Simulation summary

Compound, Theory, Remark, Result
one W atom on free-standing monolayer 1H-MoS2 with three empty S columns about one ring, HSE06+rVV10 on r2SCAN+rVV10 geometries, not checked against measurements; may not be converged; leaving the opening costs more, trans-sheet penetration energy barrier measured from the as-landed position 2.34 eV
single Sn atom on freestanding h-BN monolayer with a 21.8° tilt grain boundary of pentagon-heptagon (5-7) pairs containing N-N bonds, RPBE on r2SCAN+rVV10 geometries, not checked against measurements, "activation energy for passing through the sheet from above, starting from the landing site 3.93 eV; permeation barrier through the sheet from the lower side, relative to the adsorption site where the atom lands 3.93 eV"
one Li atom on a free-standing pristine MoSe2 monolayer with the trigonal prismatic 1H structure, RPBE on r2SCAN+rVV10 geometries, not checked against measurements, trans-sheet penetration energy barrier measured from the as-landed position 2.73 eV
"one Sb atom on an ideal, vacancy-free GaSe ML membrane (freestanding)", r2SCAN+rVV10, not checked against measurements; assumes that the spin changes freely, trans-sheet penetration energy barrier measured from the as-landed position 1.18 eV
Na (single atom) / free-standing pristine 1L 1T-ZrS2, r2SCAN+rVV10, not checked against measurements; may not be converged, trans-sheet penetration energy barrier measured from the as-landed position 4.80 eV
isolated Pb atom on suspended pristine bilayer SiO2 (hexagonal), rev-vdW-DF2 on r2SCAN+rVV10 geometries, not checked against measurements, trans-sheet penetration energy barrier measured from the as-landed position 1.97 eV
single Cs atom on freestanding 1H-WSe2 monolayer with one Se vacancy in the top Se layer, r2SCAN+rVV10, not checked against measurements, "activation energy for passing through the sheet from above, starting from the landing site 10.61 eV; permeation barrier through the sheet from the lower side, relative to the adsorption site where the atom lands 10.08 eV"
one Co atom on free-standing graphene with a single C vacancy, HSE06+rVV10 on r2SCAN+rVV10 geometries, not checked against measurements; leaving the opening costs more, trans-sheet penetration energy barrier measured from the as-landed position 3.08 eV
one K atom on free-standing pristine monolayer 1T-PtSe2, RPBE on r2SCAN+rVV10 geometries, not checked against measurements; may not be converged, trans-sheet penetration energy barrier measured from the as-landed position 4.32 eV
single Mn atom on freestanding 1T-TiS2 monolayer with one S vacancy in the top S layer, RPBE on r2SCAN+rVV10 geometries, not checked against measurements, "activation energy for passing through the sheet from above, starting from the landing site 1.88 eV; permeation barrier through the sheet from the lower side, relative to the adsorption site where the atom lands 1.81 eV"
"one Cs atom on an ideal, vacancy-free GaS ML membrane (freestanding)", rev-vdW-DF2 on r2SCAN+rVV10 geometries, not checked against measurements, trans-sheet penetration energy barrier measured from the as-landed position 5.26 eV
Ni atom adsorbed on free-standing graphene containing a divacancy with 4 N-for-C substitutions around its edge, r2SCAN+rVV10, "not checked against measurements; the atom falls into the opening, which then holds it; leaving the opening costs more", trans-sheet penetration energy barrier measured from the as-landed position 0.00 eV
one Rh atom on free-standing pristine monolayer 1T-HfS2, HSE06+rVV10 on r2SCAN+rVV10 geometries, not checked against measurements, trans-sheet penetration energy barrier measured from the as-landed position 2.47 eV
one Ga atom on free-standing monolayer 1T-PtS2 with one S vacancy in the upper face, rev-vdW-DF2 on r2SCAN+rVV10 geometries, "not checked against measurements; a trap on the path costs more to leave; from below, a trap on the path costs more to leave", "activation energy for passing through the sheet from above, starting from the landing site 1.61 eV; permeation barrier through the sheet from the lower side, relative to the adsorption site where the atom lands 1.31 eV"
Fe single atom + V_S(top) in free-standing GaS monolayer, HSE06+rVV10 on r2SCAN+rVV10 geometries, "not checked against measurements; a trap on the path costs more to leave; from below, a trap on the path costs more to leave; leaving the opening costs more", "activation energy for passing through the sheet from above, starting from the landing site 1.69 eV; permeation barrier through the sheet from the lower side, relative to the adsorption site where the atom lands 0.82 eV"
lone tungsten adatom on suspended monolayer graphene with a subnanometre one-ring pore (six C atoms removed) whose 6 edge atoms are each capped by one hydrogen atom, HSE06+rVV10 on r2SCAN+rVV10 geometries, not checked against measurements; a trap on the path costs more to leave, trans-sheet penetration energy barrier measured from the as-landed position 0.85 eV
single Bi atom on freestanding 1T-TiS2 monolayer with one S vacancy in the top S layer, HSE06+rVV10 on r2SCAN+rVV10 geometries, not checked against measurements, "activation energy for passing through the sheet from above, starting from the landing site 3.15 eV; permeation barrier through the sheet from the lower side, relative to the adsorption site where the atom lands 2.26 eV"
"In single atom + V_Se(top) + V_Se(bottom), same column, in free-standing 1H-MoSe2 monolayer", RPBE on r2SCAN+rVV10 geometries, not checked against measurements; the top is a crossing of two electronic states, trans-sheet penetration energy barrier measured from the as-landed position 2.87 eV
one Sc atom on a free-standing pristine MoSe2 monolayer with the trigonal prismatic 1H structure, RPBE on r2SCAN+rVV10 geometries, not checked against measurements; a trap on the path costs more to leave; assumes that the spin changes freely, trans-sheet penetration energy barrier measured from the as-landed position 1.27 eV
one Zr adatom on free-standing monolayer 1H-MoS2 with a 21.8° pentagon-heptagon tilt boundary containing S-S bonds, HSE06+rVV10 on r2SCAN+rVV10 geometries, not checked against measurements; a trap on the path costs more to leave; leaving the opening costs more, trans-sheet penetration energy barrier measured from the as-landed position 0.08 eV
"Sb single atom + V_S(top) + V_S(bottom), same column, in free-standing 1H-TaS2 monolayer", rev-vdW-DF2, not checked against measurements, trans-sheet penetration energy barrier measured from the as-landed position 1.03 eV
one Pt adatom on free-standing monolayer 1H-MoS2 with a 21.8° pentagon-heptagon tilt boundary containing S-S bonds, RPBE on r2SCAN+rVV10 geometries, not checked against measurements; leaving the opening costs more, trans-sheet penetration energy barrier measured from the as-landed position 1.06 eV; barrier to cross the sheet from its most stable binding site 1.52 eV
"lone Cu adatom on a suspended 1H-MoS2 sheet, one layer thick, strained 6% in biaxial tension, with two nearest S vacancies on opposite surfaces", HSE06+rVV10 on r2SCAN+rVV10 geometries, not checked against measurements; leaving the opening costs more; this method shows no barrier at that structure, trans-sheet penetration energy barrier measured from the as-landed position -0.04 eV
one Ru atom on free-standing graphene with a single C vacancy under 2% biaxial tensile strain, r2SCAN+rVV10, not checked against measurements; leaving the opening costs more, trans-sheet penetration energy barrier measured from the as-landed position 3.07 eV
isolated Cr atom on suspended pristine graphene, HSE06+rVV10 on r2SCAN+rVV10 geometries, not checked against measurements; assumes that the spin changes freely, trans-sheet penetration energy barrier measured from the as-landed position 8.75 eV
Hf single atom on suspended monolayer h-BN with a single V_B defect, HSE06+rVV10 on r2SCAN+rVV10 geometries, not checked against measurements; leaving the opening costs more, trans-sheet penetration energy barrier measured from the as-landed position 2.27 eV
"one Ga atom on free-standing monolayer h-BN with an isolated B vacancy, rim-substituted by 3 O atoms", RPBE on r2SCAN+rVV10 geometries, not checked against measurements, trans-sheet penetration energy barrier measured from the as-landed position 3.28 eV
one Ir adatom on freestanding intact graphene with the in-plane lattice expanded by 6% biaxially, RPBE on r2SCAN+rVV10 geometries, not checked against measurements, trans-sheet penetration energy barrier measured from the as-landed position 2.77 eV
Y single atom on suspended monolayer h-BN with a single V_N defect, RPBE on r2SCAN+rVV10 geometries, not checked against measurements; a lower path may be missing; assumes that the spin changes freely, "activation energy for passing through the sheet from above, starting from the landing site 3.14 eV; permeation barrier through the sheet from the lower side, relative to the adsorption site where the atom lands 3.14 eV"
Cu (single atom) / free-standing pristine 1L 1T-HfS2, RPBE on r2SCAN+rVV10 geometries, not checked against measurements; may not be converged, trans-sheet penetration energy barrier measured from the as-landed position 2.60 eV
Na atom adsorbed on free-standing graphene containing a divacancy with 4 O-for-C substitutions around its edge, HSE06+rVV10 on r2SCAN+rVV10 geometries, not checked against measurements, trans-sheet penetration energy barrier measured from the as-landed position 0.95 eV
isolated Ta atom on substrate-free 1H-WSe2 single layer with two side-by-side through-thickness Se divacancies, rev-vdW-DF2 on r2SCAN+rVV10 geometries, not checked against measurements; leaving the opening costs more, trans-sheet penetration energy barrier measured from the as-landed position 1.27 eV